Formula  Space group  Functional  Absorption cross section per particle volume (C_abs/V) for a small sphere immersed in water, 400 to 700 nm [μm²/μm³]  Absorption cross section per particle volume (C_abs/V) for a small sphere immersed in water, 700 to 1350 nm [μm²/μm³]
Ti2Ta6W  P-3m1  r²SCAN  17  4.0
CuHf6Sb2  P-62m, no. 189  r²SCAN  14  4.8
PtNiLa2  Amm2, no. 38  r²SCAN  18  6.5
Sc6In2CO  Fm-3m  r²SCAN  14  3.3
Hf7Sc  Immm, no. 71  r²SCAN  14  3.8
Ga2AuAg2  C2/c, no. 15  r²SCAN  11  3.1
monoclinic V6C5  C2/m, no. 12  r²SCAN  15  4.4
PtCoV2H  P4/mmm, no. 123  r²SCAN  9.6  3.6
La2Ga6Sn  P-3m1  r²SCAN  11  3.2
CePuAl4  F-43m  r²SCAN  13  4.7
RuSrSi2  P21/m, no. 11  r²SCAN  16  9.0
BiAu9Sr2  R-3m, no. 166  r²SCAN  20  4.0